{"compound": "orthorhombic Fe₂Ir", "space_group": "Cmcm", "method": "r2SCAN meta-GGA", "largest atomic magnetic moment [Bohr magnetons]": 3.21, "volume magnetization μ0M [T]": 2.09, "absolute spin polarisation at the Fermi level [%]": 31, "energy gain of the FM state over the most stable alternative spin configuration [meV per magnetic atom]": 76}
{"compound": "D03 Fe₃Ni", "method": "r2SCAN meta-GGA", "largest atomic magnetic moment [Bohr magnetons]": 3.06, "volume magnetization μ0M [T]": 2.37, "absolute spin polarisation at the Fermi level [%]": 60, "energy gain of the FM state over the most stable alternative spin configuration [meV per magnetic atom]": 200}
{"compound": "tetragonal BaTaN₂", "space_group": "P4/nmm", "method": "r2SCAN meta-GGA", "largest atomic magnetic moment [Bohr magnetons]": 0.09, "absolute spin polarisation at the Fermi level [%]": 0.00}
{"compound": "hexagonal TiCoSi", "space_group": "P6̄2m", "method": "r²SCAN+rVV10", "largest atomic magnetic moment [Bohr magnetons]": 0.89, "volume magnetization μ0M [T]": 0.00, "absolute spin polarisation at the Fermi level [%]": 0.00, "energy gain of the FM state over the most stable alternative spin configuration [meV per magnetic atom]": -27.8}
{"compound": "orthorhombic Na₄Ca₄Mn₈Sn₃Sb₅", "space_group": "Pmm2", "method": "r2SCAN meta-GGA", "largest atomic magnetic moment [Bohr magnetons]": 4.14, "volume magnetization μ0M [T]": 0.00, "absolute spin polarisation at the Fermi level [%]": 2, "energy gain of the FM state over the most stable alternative spin configuration [meV per magnetic atom]": -226}
{"compound": "monoclinic La₄O₄(O₂)₃", "space_group": "C2/m", "method": "r²SCAN+rVV10", "remark": "the magnetic order is undecided", "largest atomic magnetic moment [Bohr magnetons]": 0.28, "volume magnetization μ0M [T]": 0.00, "energy gain of the FM state over the most stable alternative spin configuration [meV per magnetic atom]": 0.0}
{"compound": "tetragonal Pt₂VO₆", "space_group": "P4₂/mnm", "method": "r²SCAN+U", "largest atomic magnetic moment [Bohr magnetons]": 0.87, "volume magnetization μ0M [T]": 0.00, "energy gain of the FM state over the most stable alternative spin configuration [meV per magnetic atom]": -10}
{"compound": "RbMn4O8", "space_group": "Cm", "method": "r²SCANh", "largest atomic magnetic moment [Bohr magnetons]": 3.24, "volume magnetization μ0M [T]": 0.08}
{"compound": "monoclinic LaNi₃O₆", "space_group": "C2/m", "method": "r²SCAN+U", "largest atomic magnetic moment [Bohr magnetons]": 0.99, "volume magnetization μ0M [T]": 0.00, "energy gain of the FM state over the most stable alternative spin configuration [meV per magnetic atom]": -4}
{"compound": "orthorhombic CuGeO₃", "space_group": "Pnma", "method": "r²SCAN+U", "largest atomic magnetic moment [Bohr magnetons]": 0.71, "volume magnetization μ0M [T]": 0.00, "energy gain of the FM state over the most stable alternative spin configuration [meV per magnetic atom]": -36}
{"compound": "tetragonal Mn₁₀FeGe₉N₂₀", "space_group": "I4̄", "method": "r2SCAN meta-GGA", "largest atomic magnetic moment [Bohr magnetons]": 3.79, "volume magnetization μ0M [T]": 0.10, "absolute spin polarisation at the Fermi level [%]": 80, "energy gain of the FM state over the most stable alternative spin configuration [meV per magnetic atom]": -305}
{"compound": "triclinic GdAu₃O₆", "space_group": "P1̄", "method": "r2SCAN meta-GGA", "remark": "the magnetic order is undecided", "largest atomic magnetic moment [Bohr magnetons]": 6.89, "volume magnetization μ0M [T]": 0.00, "energy gain of the FM state over the most stable alternative spin configuration [meV per magnetic atom]": 0.0}